First-principles data

Task: estimate the PET-MAD-S 1.6 (machine-learned potential) result for tetragonal InN3Sc2 (I4/mmm) (under biaxial strain of -1.5% in the (001) plane) (remark: without LO-TO splitting).
Answer: highest phonon wavenumber at q = 0 (without LO–TO splitting) 568 cm-1

Task: estimate the DFT-PBEsol result for a 2D sheet of Se8TiVZr2.
Answer: magnetic moment per atom 0.09 μB per atom